TiGeO$_4$ [#119]
functional: r2SCANh+SOC
calculated smallest direct gap: 3.950 eV